Simulation summary

Crystal, System, Method, Remark, "EB(Hf 4f7/2) (adsorbate-free surface E_vac = 0, calibrated to one experimental line) [eV]"
hydroxylated m-HfO2(-111) with terminal and bridging OH coverages of 2.3 and 2.3 nm⁻², "surface Hf atom (bonded to 6 O, and to O of the adsorbate; 1.9 Å below the adsorbate-free surface's top heavy atom; one of 2 alike) beside the adsorbed product of the step Cr(CO)6 → Cr(CO)5* + CO, coverage 0.76 per nm²", r2SCAN ΔSCF on r2SCAN+rVV10 geometries, "its lab check passed, but had no case like this; its calibration, in a metal, may not carry over; the product may have lower forms; less sure, as electrons probably drifted into a level that the hole pulls down; less sure for a transition metal in a compound", 21.48